Simulation summary

Mg2CdZn3O6 (Cm) was studied in r²SCAN+D3(BJ)-ATM (remark: doubtful), where its hole effective mass (harmonic mean over directions) equals 0.724 m_0.
Al₂GaB₃N₃P₃ (P31m) was studied in revPBE, where its hole effective mass (harmonic mean over directions) equals 0.408 m_0 and its alloy formation enthalpy from the P3m1 parent compounds AlBNP and GaBNP equals -1.141 meV/atom.
Within DFT (LDA), 2H-cadmium iodide is found to have a hole effective mass (harmonic mean over directions) of 0.659 m_0.
ordered MoS₁.₅Se₀.₅ (P2₁/m) was studied in r²SCAN+D3(BJ), where its hole effective mass (harmonic mean over directions) equals 0.799 m_0.
LuSc₃Au₄Sn₄ (P4̄3m) was studied in r²SCAN+rVV10 (remark: doubtful: the gap is so narrow that the bands may be inverted), where its hole effective mass (harmonic mean over directions) equals 0.315 m_0.
Ba2SrZrSn2O9 (P3m1) was studied in DFT (PBE) (remark: doubtful), where its hole effective mass (harmonic mean over directions) equals 1.141 m_0.
Within DFT (LDA), InGaSSe (R3m) is found to have a hole effective mass (harmonic mean over directions) of 0.190 m_0.
ordered CsCd₀.₅Hg₀.₅Cl₃ (Fm3̄m) was studied in DFT (LDA) (remark: doubtful), where its hole effective mass (harmonic mean over directions) equals 0.468 m_0.
Hf₄Ni₄PbSi₃ (P4̄3m) was studied in DFT (PBEsol), where its hole effective mass (harmonic mean over directions) equals 0.557 m_0, its Γ-point frequency of the computational cell's topmost phonon branch equals 322.0 cm⁻¹ and its alloy formation enthalpy from the F4̄3m parent compounds HfNiSi and HfNiPb equals 39.53 meV/atom.
SrTeO3 (P21/m) was studied in DFT (PBEsol), where its hole effective mass (harmonic mean over directions) equals 0.501 m_0, its VRH shear modulus G equals 22.46 GPa, its E_Hill equals 59.46 GPa, its Γ-point frequency of the computational cell's topmost phonon branch equals 731.6 cm⁻¹, its VRH Poisson's ratio equals 0.323 and its longitudinal wave velocity of the polycrystalline aggregate equals 3.990 km s⁻¹.
Within DFT (r2SCAN), ordered CsPbI₀.₅Br₂.₅ (I4/mmm) is found to have a hole effective mass (harmonic mean over directions) of 0.173 m_0.
ordered Na₀.₅Li₀.₅Si₂N₃ (Cm) was studied in optB88-vdW, where its hole effective mass (harmonic mean over directions) equals 2.610 m_0 and its alloy formation enthalpy from the Cmc21 parent compounds NaSi₂N₃ and LiSi₂N₃ equals 10.69 meV/atom.